DFT results

compound	space group	functional	electronic permittivity by r2SCAN
pyrochlore La2Hf2O7	Fd-3m	r2SCAN meta-GGA	4.31
Ga5Al(BO3)6	P-3	r2SCAN meta-GGA	3.39
MoWSe2S2	P-6m2	r2SCAN meta-GGA	11.81
Al4Zn7Cd3Se15	P1	r2SCAN meta-GGA	6.21
TiTeO5	P21/c	r2SCAN meta-GGA	5.09
TaGaCs2Se4S	C2	r2SCAN meta-GGA	5.55
Zr3GeO8	I-42m	r2SCAN meta-GGA	4.78
AlCd2CuTe4	I-42m	r2SCAN meta-GGA	8.11
Lu16O23	P1	r2SCAN meta-GGA	4.37
ScZn3N3	P63/mmc	r2SCAN meta-GGA	7.70
PbSr3Se4	I4/mmm	r2SCAN meta-GGA	6.78
AuBeAgO4	Cmme	r2SCAN meta-GGA	8.17